DFT results

We ran DFT (LDA) on a Hf$_{\mathrm{i}}$[0] center in HfNW (P31m) (27-site supercell) and found that its density of states within about 0.4 eV of the Fermi energy is 0.370 states/eV per atom.

When the 3C-CSi(110) surface (F$\bar{4}$3m) (H-passivated thin film, t = 15.5 Å) is calculated with DFT-HSE06, the IP is 5.7 eV.

We ran DFT-PBE on HfTiO4 (P21/m) and found that its calculated band-gap energy is 3.2 eV. As measured, HfTiO4 (orthorhombic, Pbcn) has an optical gap of 3.42 eV (film, as deposited, indirect allowed transition, XPS Hf:Ti 0.48:0.52, optical absorption).

We ran PET-OMAD-S (machine-learned potential) on a neutral Pt vacancy in La2PtZnGe2 (P-6m2) (24-atom cell, from the pure elements) and found that its energy of formation is 2.4 eV.

We ran DFT (LDA) on B$_{6}$N$_{5}$P (P31m) (remark: doubtful: it includes the strain energy of another functional's geometry) and found that its mixing enthalpy with respect to P63mc BN and P63mc BP is 315.8 meV per atom.

When an atomically thin sheet of HfO$_{2}$ is calculated with DFT-PBE, the a is 3.254 angstrom and the distance between the outermost atomic planes is 1.944 angstrom.

We ran HSEsol on an atomically thin sheet of Bi$_{2}$STe$_{2}$ and found that its IP is 6.0 eV.

We ran DFT-PBEsol on the Al$_{3}$AsNP(11$\bar{2}$0) surface (P3m1) (5.5 Å thick) and found that its calculated minimum direct band gap is 0.638 eV.

When Nb4MnC2S4 (P2/m) is calculated with DFT-PBEsol, the density of states within about 0.4 eV of the Fermi energy is 0.454 states/eV per atom, the spin polarization near the Fermi level is -11.69 % and the highest spin magnetic moment among all atomic sites is 1.678 μ_B.

When a neutral B interstitial in ThRhAl (P31m) (27-atom cell) is calculated with DFT-r2SCAN, the largest host-atom relaxation distance is 0.443 angstrom.

We ran DFT-PBE on the L12 Fe$_{3}$Pd(111) surface (4.3 Å thick) and found that its magnetic moment per atom is 2.2 μB/atom.

We ran DFT-r2SCAN on an atomically thin sheet of MoSSe (remark: doubtful) and found that its conduction band minimum below the vacuum level is 4.4 eV.

We ran DFT-r2SCAN on a Pb$_{\mathrm{Ti}}$ center (site 2 of 4) in CN$_{5}$Ti$_{6}$ (P2/m) (sublattice concentration 1/12) (remark: doubtful: it includes the strain energy of another functional's geometry) and found that its ΔE$_{sub}$ is 9.3 eV.

When the AsIn$_{2}$N(100) surface (Pmn2$_{1}$) (5.8 Å thick) is calculated with DFT-HSE06, the calculated minimum direct band gap is 1.530 eV.

We ran RPBE on the Ag$_{3}$As(0001) surface (P6$_{3}$/mmc) (4.8 Å thick) and found that its electron work function is 4.2 eV.

We ran MACE-MPA-0 (machine-learned potential) on an As$_{\mathrm{i}}$[0] center in AsIn$_{5}$P$_{2}$Sb$_{2}$ (P1) (relative to the pure elements, supercell of 30 atoms) and found that its energy of formation is 1.6 eV.